HSE06-D3(BJ)//r2SCAN+rVV10 with a CCSD(T) cluster correction run on β-Si₃N₄(0001) slab covered with 6.0 Cl/nm² and 6.0 NH/nm², etch step (*N)2(*NH)SiCl + HF(g) + HF(g) → (*N)2SiClF + *NH2 + HF(g) (HF breaking the Si-N back bond (to *NH), with a second HF as the proton's relay), cell area 1.50 nm² (remark: not checked against measurements) finished: total binding energy of the two coadsorbed reactants relative to the free molecules and surface (negative if bound) = -0.45 eV
r2SCAN+rVV10 run on α-cristobalite SiO2(101) with 4.9 single silanols per nm², etch step (*CH2)(*O)2SiF + HF(g) + NH3(g) → (*CH2)(*O)SiF2 + *OH + NH3(g) (HF breaking the Si-O back bond, with NH3 as the proton's relay; CH2 in place of one of the site's O neighbours), 1.63 nm² cell (remark: not checked against measurements; a proton is already shared or passed in the adsorbed state) finished: total binding energy of the two coadsorbed reactants relative to the free molecules and surface (negative if bound) = -1.88 eV